{"formula": "PbZnTe2", "sg": "P3m1", "case": "sheet, 2 layers", "xc": "r²SCAN", "remark": "doubtful", "ionization potential [eV]": 5.43}
{"formula": "AuAlS2", "sg": "P2/c", "case": "(110) facet, 15.7 Å thick film", "xc": "HSE", "ionization potential [eV]": 6.77}